Calculations on an O vacancy (charge +1; the missing O was bonded to 2 Ga and 1 Zn; nearest metals Ga at 1.8 Å, Ga at 1.9 Å, Zn at 2.6 Å, Ga at 3.5 Å and Ga at 3.8 Å) in amorphous ternary oxide containing gallium and zinc in a mole ratio of 1 to 1 with LAK on r²SCAN geometries (remark: not checked against measurements; a learned potential made the glass; this form is never the stable one in HSE06) yield an rms width of the whole ESR spectrum from In, Ga and H hyperfine coupling of 55.8 mT, a standard deviation of the full EPR spectrum due to In, Ga and H hyperfine splittings excluding the largest-contributing nucleus of 25.9 mT and an effective fraction of the ~160-atom cell over which the spin is delocalised (participation ratio) of 0.052.